DFT results

[RPBE-D3//r²SCAN+rVV10] Ti(OMe)4 adsorbed on α-cristobalite SiO2(101) with 2.4 OSiMe3 and 2.4 OH per nm², adsorbed as the whole molecule, 0.61 per square nanometre (remark: not checked against measurements; one of several forms of this termination; counts from the monomer, though the vapour can be largely dimers): adsorption energy (negative if bound) = -0.87 eV